Calculated properties

We ran r²SCAN+D3(BJ) on VMo3Te2S6 in Pm (+1.6% [100] uniaxial strain, lateral dimensions fixed) and found that its D(E) averaged from about 0.4 eV below to about 0.4 eV above E_F is 0.356 states/eV per atom, its strain energy E_s is 2.843 meV/atom and its tension-positive uniaxial stress is 2.820 GPa.
When Ge3Si5C5Sn3 in R3m (biaxial ε_∥ = +4.5%, (0001) plane) is calculated with DFT-PBEsol, the D(E) averaged from about 0.4 eV below to about 0.4 eV above E_F is 0.095 states/eV per atom.